Calculated properties

- Mg/Ti co-doped rocksalt GaN with 25% Mg and 25% Ti on the cation sites, stress-free, one quasi-random Ga24Mg12Ti12N48 cell: r2SCAN+rVV10 (remark: this method missed its lab check) ΔE relative to wurtzite 249.8 meV per formula unit
- Gd-doped layered hexagonal Ga0.75Sc0.25N (4.17% of cation sites, layers held flat), stress-free, one quasi-random Ga34Sc12Gd2N48 cell: r²SCAN (remark: not checked against measurements) ΔE relative to wurtzite 260.0 meV per formula unit
- zb-GaN:Yb with Yb on 25% of cation sites, stress-free, one quasi-random Ga36Yb12N48 cell: r2SCAN+rVV10 (remark: not checked against measurements) ΔE relative to wurtzite 69.3 meV per formula unit
- zinc blende AlN with Zn on 25% of the cation sites and Ti on 25% of the cation sites, stress-free, one quasi-random Al24Zn12Ti12N48 cell: PBEsol (remark: not checked against measurements) ΔE relative to wurtzite 34.5 meV per formula unit
- rock-salt GaN doped with 4.17 at.% Nd (cation basis), stress-free, one quasi-random Ga46Nd2N48 cell: PBEsol (remark: the same calculation in r2SCAN+rVV10 missed its lab check) ΔE relative to wurtzite 802.6 meV per formula unit
- zb-GaN:Sc with Sc on 50% of cation sites, stress-free, one quasi-random Ga24Sc24N48 cell: r2SCAN+rVV10 (remark: not checked against measurements) ΔE relative to wurtzite 57.9 meV per formula unit
- zinc blende Al0.67Sc0.33N with Ga on 8.33% of the cation sites, stress-free, one quasi-random Al28Sc16Ga4N48 cell: r²SCAN (remark: not checked against measurements) ΔE relative to wurtzite 94.9 meV per formula unit
- zb-AlN:In with In on 8.33% of cation sites, stress-free, one quasi-random Al44In4N48 cell: r2SCAN+rVV10 (remark: not checked against measurements) ΔE relative to wurtzite 26.5 meV per formula unit
- Ca+Ta co-substituted GaN in the zinc blende structure (cation site fractions: Ca 33.3%, Ta 16.7%), stress-free, one quasi-random Ga24Ca16Ta8N48 cell: r2SCAN+rVV10 (remark: not checked against measurements) ΔE relative to wurtzite 48.9 meV per formula unit
- zb-GaN:B with B on 8.33% of cation sites, stress-free, one quasi-random Ga44B4N48 cell: HSE06 on r2SCAN+rVV10 geometries (remark: not checked against measurements) ΔE relative to wurtzite 16.1 meV per formula unit
- Sr+Sn co-substituted GaN in the zinc blende structure (cation site fractions: Sr 25%, Sn 25%), stress-free, one quasi-random Ga24Sr12Sn12N48 cell: HSE06 on r2SCAN+rVV10 geometries (remark: not checked against measurements; a structure has almost no gap, so the k-mesh may be too coarse) ΔE relative to wurtzite 71.6 meV per formula unit
- rock-salt GaN doped with 33.3 at.% Lu (cation basis), stress-free, one quasi-random Ga32Lu16N48 cell: PBEsol (remark: the same calculation in r2SCAN+rVV10 missed its lab check) ΔE relative to wurtzite 388.5 meV per formula unit
- zb-ZnO:Mg with Mg on 25% of cation sites, stress-free, one quasi-random Zn36Mg12O48 cell: r2SCAN+rVV10 (remark: not checked against measurements) ΔE relative to wurtzite 24.1 meV per formula unit
- layered hexagonal (held flat) Al0.67Sc0.33N with Mg on 12.5% of the cation sites and compensating vacancies on 4.17% of the N sites, stress-free, one quasi-random Al26Sc16Mg6N46 cell: r2SCAN+rVV10 (remark: not checked against measurements) ΔE relative to wurtzite 12.3 meV per formula unit
- rocksalt-structured Al0.75Sc0.25N with substitutional Ge (18.8% of cation sites) and charge-compensating cation vacancies (6.25% of cation sites), stress-free, one quasi-random Al24Sc12Ge9N48 cell: PBEsol (remark: the same calculation in r2SCAN+rVV10 missed its lab check) ΔE relative to wurtzite 126.3 meV per formula unit
- rock-salt AlN doped with 16.7 at.% Yb (cation basis), stress-free, one quasi-random Al40Yb8N48 cell: HSE06 on r2SCAN+rVV10 geometries (remark: the same calculation in r2SCAN+rVV10 missed its lab check) ΔE relative to wurtzite 334.2 meV per formula unit
- layered hexagonal (held flat) AlN with Mg on 16.7% of the cation sites and Si on 16.7% of the cation sites, stress-free, one quasi-random Al32Mg8Si8N48 cell: HSE06 on r2SCAN+rVV10 geometries (remark: not checked against measurements) ΔE relative to wurtzite 240.4 meV per formula unit
- h-BN-like Al0.67Sc0.33N with 12.5% Ti and 4.17% compensating vacancies on the cation sublattice, constrained to be planar, stress-free, one quasi-random Al24Sc16Ti6N48 cell: HSE06 on r2SCAN+rVV10 geometries (remark: not checked against measurements) ΔE relative to wurtzite 11.3 meV per formula unit
- rock salt Al0.67Sc0.33N with Ca on 2.08% of the cation sites and O on 2.08% of the anion sites, stress-free, one quasi-random Al31Sc16CaN47O cell: r²SCAN (remark: the same calculation in r2SCAN+rVV10 missed its lab check) ΔE relative to wurtzite 157.7 meV per formula unit
- layered hexagonal (held flat) AlN with Mg on 8.33% of the cation sites and Hf on 8.33% of the cation sites, stress-free, one quasi-random Al40Mg4Hf4N48 cell: HSE06 on r2SCAN+rVV10 geometries (remark: not checked against measurements) ΔE relative to wurtzite 143.9 meV per formula unit
- h-BN-like AlN with 12.5% Hf and 4.17% compensating vacancies on the cation sublattice, constrained to be planar, stress-free, one quasi-random Al40Hf6N48 cell: PBEsol (remark: not checked against measurements) ΔE relative to wurtzite 104.0 meV per formula unit
- layered hexagonal GaN (layers constrained to be planar) co-doped with 4.17% Zn on the cation sublattice and 4.17% O on the anion sublattice, stress-free, one quasi-random Ga46Zn2N46O2 cell: PBEsol (remark: not checked against measurements) ΔE relative to wurtzite 442.3 meV per formula unit
- zinc blende ZnO with Ca on 50% of the cation sites, stress-free, one quasi-random Zn24Ca24O48 cell: PBEsol (remark: not checked against measurements) ΔE relative to wurtzite 67.8 meV per formula unit
- Lu-doped layered hexagonal AlN (50% of cation sites, layers held flat), stress-free, one quasi-random Al24Lu24N48 cell: PBEsol (remark: not checked against measurements) ΔE relative to wurtzite 81.7 meV per formula unit
- layered hexagonal (held flat) Al0.75Sc0.25N with compensating vacancies on 4.17% of the cation sites and compensating vacancies on 4.17% of the N sites, stress-free, one quasi-random Al34Sc12N46 cell: r²SCAN (remark: not checked against measurements) ΔE relative to wurtzite 76.3 meV per formula unit
- zb-GaN:B with B on 25% of cation sites, stress-free, one quasi-random Ga36B12N48 cell: HSE06 on r2SCAN+rVV10 geometries (remark: not checked against measurements) ΔE relative to wurtzite 18.9 meV per formula unit
- Mg+Si co-substituted GaN in the zinc blende structure (cation site fractions: Mg 25%, Si 25%), stress-free, one quasi-random Ga24Mg12Si12N48 cell: r2SCAN+rVV10 (remark: not checked against measurements) ΔE relative to wurtzite 27.6 meV per formula unit
- layered hexagonal (held flat) Ga0.75Sc0.25N with compensating vacancies on 4.17% of the cation sites and compensating vacancies on 4.17% of the N sites, stress-free, one quasi-random Ga34Sc12N46 cell: PBEsol (remark: not checked against measurements) ΔE relative to wurtzite 256.3 meV per formula unit
- rock salt ZnO with uncompensated vacancies on 4.17% of the O sites, stress-free, Zn48O46 cell: r²SCAN (remark: the same calculation in r2SCAN+rVV10 missed its lab check) ΔE relative to wurtzite 231.2 meV per formula unit
- layered hexagonal (held flat) AlN with Be on 6.25% of the cation sites and compensating vacancies on 2.08% of the N sites, stress-free, one quasi-random Al45Be3N47 cell: r2SCAN+rVV10 (remark: not checked against measurements) ΔE relative to wurtzite 182.8 meV per formula unit
- Ca/V co-doped rocksalt AlN with 16.7% Ca and 8.33% V on the cation sites, stress-free, one quasi-random Al36Ca8V4N48 cell: r2SCAN+rVV10 (remark: this method missed its lab check) ΔE relative to wurtzite 283.0 meV per formula unit
- layered hexagonal (held flat) GaN with Ca on 6.25% of the cation sites and compensating vacancies on 2.08% of the N sites, stress-free, one quasi-random Ga45Ca3N47 cell: r2SCAN+rVV10 (remark: not checked against measurements) ΔE relative to wurtzite 403.1 meV per formula unit